At the r2SCAN+rVV10 level, the band of the Al-O stretch of OH bonded to Al (mixed with the motion of the slab's own bonds; 2 modes per cell) at the reacting site after the step O-H* + SiMe3(NMe2) → O-SiMe3* + HNMe2 on (10-10) surface of AlN with one OH group bonded to each outermost aluminum and one hydrogen atom to each outermost nitrogen (A_cell = 0.9 nm²) (remark: the product may have lower forms) shows a mean internuclear distance r of the bonds taking part in the stretch of 1.732 Å, a Cartesian spring constant between the bonded atoms along the internuclear axis of 19.5 eV/Å² and a share of the assigned vibration in the band of 76 %.

At the rev-vdW-DF2 level, the band of the N-C stretch of CH2 bonded to C and N (mixed with the N-C stretch of CH3 bonded to N; the higher in wavenumber of 2 such; 2 modes per cell) at the reacting site after the step O-H* + Hf(NEtMe)4 → O-Hf(NEtMe)3* + HNEtMe on Si(100)-(2×1), with one OH and one H on each dimer, and every OH on the same side of the row (1.2 nm² cell) (remark: the product may have lower forms) shows a mean internuclear distance r of the bonds taking part in the stretch of 1.469 Å.

According to DFT-PBEsol, the band of the Si-N stretch of NH2 bonded to Si (3 modes per cell) at the reacting site before the step N-H* + Hf(NMe2)4 → N-Hf(NMe2)3* + HNMe2 on amorphous Si3N4 with 4.3 NH2/nm² and 4.3 NH/nm² (A_cell = 1.2 nm²) (remark: one small patch, and a learned potential made the glass) has a mean internuclear distance r of the bonds taking part in the stretch of 1.733 Å.

At the r2SCAN+rVV10 level, the band of the Si-O stretch of OH bonded to Si (the higher in wavenumber of 2 such; one mode per cell) at the reacting site after the step O-H* + HfCp(NMe2)3 → O-Hf(C5H5)(NMe2)2* + HNMe2 on Q³ α-cristobalite SiO2(101) surface (4.9 SiOH nm⁻²) (A_cell = 1.6 nm²) (remark: the product may have lower forms) shows a mean internuclear distance r of the bonds taking part in the stretch of 1.609 Å, a Cartesian spring constant between the bonded atoms along the internuclear axis of 27.8 eV/Å² and a share of the assigned vibration in the band of 76 %.

At the r2SCAN+rVV10 level, the band of the Ga-O stretch of OH bonded to Ga (one mode per cell) at the reacting site before the step O-SiH3* + H2O → O-SiH2(OH)* + H2 (earlier: SiH3(NiPr2) binds at O-H and loses NiPr2 as HNiPr2) on InGaZnO4 (amorphous, surface OH: 6.9 nm⁻²) (A_cell = 1.2 nm²) (remark: one small patch, and a learned potential made the glass) shows a mean internuclear distance r of the bonds taking part in the stretch of 1.821 Å and a Cartesian spring constant between the bonded atoms along the internuclear axis of 16.7 eV/Å².

According to DFT-PBEsol, the band of the antisymmetric Hf-O stretch of O bonded to two Hf and Mo (mixed with the skeletal bend at Mo bonded to Cl and five O; skeletal bend at Hf bonded to seven O; one mode per cell) at the reacting site after the step O-H* + MoO2Cl2 → O-MoO2Cl* + HCl on hydroxyl-covered monoclinic HfO2(001) with 7.6 bridged OH groups per nm² (A_cell = 1.1 nm²) (remark: the product may have lower forms) has a mean internuclear distance r of the bonds taking part in the stretch of 2.047 Å.

At the rev-vdW-DF2 level, the band of the C-H stretch of CH3 bonded to N (the 4th highest in wavenumber of 4 such; one mode per cell) at the reacting site after the step Ti(NMe2)4 → Ti(NMe2)3* + NMe2* on pristine Ru(0001) (A_cell = 1.0 nm²) (remark: the product may have lower forms) shows a mean internuclear distance r of the bonds taking part in the stretch of 1.121 Å.

At the DFT-PBEsol level, the band of the C-H stretch of CH bonded to two C and Ru (5 modes per cell) at the reacting site after the step RuCp2 → Ru(C5H5)* + C5H5* on pristine Rh(111) (A_cell = 1.0 nm²) (remark: the product may have lower forms) shows a mean internuclear distance r of the bonds taking part in the stretch of 1.090 Å.

At the DFT-PBEsol level, the band of the O-H stretch of hydrogen-bonded OH bonded to two Zr (one mode per cell) at the reacting site after the step O-H* + HfCl4 → O-HfCl3* + HCl on hydroxyl-covered monoclinic ZrO2(-111) with 4.5 bridged OH groups per nm² (A_cell = 1.3 nm²) (remark: the product may have lower forms) shows a mean internuclear distance r of the bonds taking part in the stretch of 0.983 Å.

At the DFT-PBEsol level, the band of the C-H stretch of CH bonded to two C and Ru (5 modes per cell) at the reacting site after the step RuCp2 → Ru(C5H5)* + C5H5* on pristine Mo(110) (A_cell = 1.1 nm²) (remark: the product may have lower forms) shows a mean internuclear distance r of the bonds taking part in the stretch of 1.091 Å.

At the DFT-PBEsol level, the band of the antisymmetric Al-O stretch of OH bonded to three Al (7 modes per cell) on chlorinated α-Al2O3(0001), with 5.1 terminal Cl and 5.1 bridging OH per nm² (A_cell = 1.4 nm²) shows a mean internuclear distance r of the bonds taking part in the stretch of 1.847 Å.